Calculated properties

crystal  system  method  remark  ΔEr (each adsorbed species calculated separately) [eV]
reaction Co(CO)* → Co* + CO* on Co/Si-terminated CoSi(100) precovered with 13.7 Si per nm²  supercell area of 1.17 nm²  rev-vdW-DF2  this method puts whole depositions too far uphill; an adsorbed state may be short-lived  1.21